{"formula": "monoclinic CdAuKS2", "sg": "P2/c", "xc": "vdW-DF-C09", "mean electron effective mass [m_e]": 0.39}
{"formula": "orthorhombic ZnAgCuBr4", "sg": "P222", "xc": "r²SCAN", "formation energy [eV/atom]": -0.77}
{"formula": "rhombohedral Al3In4As4Sb3", "sg": "R3m", "case": "neutral point defect V_As (site 1 of 4), 42-atom cell", "xc": "HSE", "calculated gap between filled and empty levels [eV]": 0.000}
{"formula": "hexagonal GaMg2", "sg": "P-62m", "case": "point defect Ca_Mg (13-fold site), 1 in 18", "xc": "r2SCAN+rVV10", "remark": "doubtful", "density of states within about 0.4 eV of the Fermi level [states/eV per atom]": 0.295}
{"formula": "monoclinic InBa2Te4(100)", "sg": "P2_1/m", "case": "7.8 Å film", "xc": "HISS", "calculated band gap [eV]": 0.00}
{"formula": "monoclinic ScSbSeTe2", "sg": "C2/m", "case": "neutral point defect V_Se (next to 6 Sc), 30-atom cell, from the pure elements", "xc": "r2SCAN-L", "remark": "doubtful: it includes the strain energy of another functional's geometry", "formation energy [eV]": 4.26}
{"formula": "monoclinic Ag5CuAs2S8", "sg": "C2", "xc": "PET-MAD-S 1.6 (machine-learned potential)", "shear modulus (Hill average) [GPa]": 13.08, "Young's modulus (Hill average) [GPa]": 36.43, "highest zone-centre vibration of the computed cell [cm⁻¹]": 373.3, "energy of mixing from Cu3AsS4 and Ag3AsS4 in the I-42m structure [meV/atom]": 1.329, "Poisson's ratio (Hill average)": 0.393, "longitudinal speed of sound in a polycrystal [km/s]": 3.936}
{"formula": "tetragonal GaRu2Sc3(101)", "sg": "P4/mmm", "case": "12.2 Å film", "xc": "N12", "density of states within about 0.2 eV of the Fermi level [states/eV per atom]": 0.631}
{"formula": "TiCu2", "sg": "Cmcm", "case": "(010) surface, 11.3 Å film", "xc": "SevenNet-l3i5 (machine-learned potential)", "surface energy [J/m2]": 1.45}
{"formula": "tetragonal Co4HfAs2(100)", "sg": "P4_2/mnm", "case": "7.0 Å film", "xc": "r²SCAN", "remark": "doubtful", "surface energy [J/m2]": 1.63}
{"formula": "orthorhombic Al4RuCoTaTi", "sg": "Pmm2", "xc": "OFR2", "remark": "doubtful: it includes the strain energy of another functional's geometry", "energy of mixing from TiTaCo2Al4 and TiTaRu2Al4 in the P4mm structure [meV/atom]": 3.659}
{"formula": "Ba2CuO4", "sg": "I4/mmm", "case": "Ag substituting for Cu, 1 in 5", "xc": "r²SCAN", "substitution energy [eV]": 1.11}
{"formula": "trigonal La2UO6(11-20)", "sg": "P-3m1", "case": "5.9 Å film", "xc": "r²SCAN", "electron affinity [eV]": 3.73}
{"formula": "monoclinic Ag4SiGeTe6", "sg": "Cm", "xc": "GGA-PBEsol", "calculated band gap [eV]": 0.19}
{"formula": "tetragonal In2BaTe4(101)", "sg": "P4/nbm", "case": "10.9 Å film", "xc": "r²SCAN", "electron affinity [eV]": 4.06}
{"formula": "monoclinic Cd2Cu2Ba2S5(100)", "sg": "C2/m", "case": "13.2 Å film", "xc": "GGA-PBEsol", "ionization energy [eV]": 3.80}
{"formula": "trigonal Zn5HgS4Se2", "sg": "P3m1", "case": "point defect P_S (site 1 of 4), 1 in 16", "xc": "HSE", "remark": "doubtful: the k-mesh, or the interpolation on it, may be too coarse", "calculated widest gap near the Fermi level [eV]": 1.846}
{"formula": "FeSi-type AlPt", "case": "point defect Zn_Pt, 1 in 16", "xc": "BEEF-vdW", "remark": "doubtful: it includes the strain energy of another functional's geometry", "substitution energy [eV]": 1.68}
{"formula": "monoclinic Cu2Pd5NiMg8", "sg": "P2/m", "xc": "GGA-PBEsol", "volume [Å³/atom]": 15.2}
{"formula": "tetragonal BeH2(110)", "sg": "I-42d", "case": "11.1 Å film", "xc": "r2SCAN+rVV10", "surface energy [J/m2]": 1.04}
{"formula": "tetragonal TaHf2Si2(100)", "sg": "P4/mbm", "case": "13.6 Å film", "xc": "r2SCAN+rVV10", "density of states within about 0.2 eV of the Fermi level [states/eV per atom]": 0.625}
{"formula": "rhombohedral SnCrV3Te8", "sg": "R3m", "case": "neutral point defect Vac_Te (next to 1 Cr, 1 Sn and 2 V), 26-atom cell, from the pure elements", "xc": "SevenNet-0 (machine-learned potential)", "formation energy [eV]": 1.35}
{"formula": "LaHBr2", "sg": "P63/mmc", "case": "sheet, 3 layers", "xc": "DFT-LDA", "electron affinity [eV]": 3.53}
{"formula": "cubic GaPtZrLi(110)", "sg": "F-43m", "case": "6.7 Å film", "xc": "HSE12", "remark": "doubtful: it includes the strain energy of another functional's geometry", "surface energy [J/m2]": 1.89}